First-principles data

[the RPA on a reaction (on r2SCAN's orbitals, with some energies from r2SCAN)] Sc3PdH4 (P4/mmm), reaction: release_H2 (remark: with the correction of another form of a product): reaction energy for H2 release in the random phase approximation = 1.86 eV per molecule
[the RPA on a reaction (on r2SCAN's orbitals)] Ca2RuH6 (Fm-3m), reaction: release_H2: reaction energy for H2 release in the random phase approximation = 1.87 eV per molecule
[the RPA on a reaction (on r2SCAN's orbitals, with some energies from r2SCAN)] Sc7Pd3H8 (P4/mmm), reaction: release_H2 (remark: with the correction of another form of a product): reaction energy for H2 release in the random phase approximation = 1.92 eV per molecule